First-principles data

At the r2SCAN meta-GGA level, the (100) surface of CsVO₅Se [#4] (outermost layer Cs, subsurface O, O, a half-occupied layer of O, V and Se) shows a calculated band gap at the surface of 3.15 eV.
According to r2SCAN meta-GGA, the (110) surface of B₂AsP [#122] (outermost layer B₂AsP, subsurface B₂AsP) has a calculated band gap at the surface of 0.56 eV.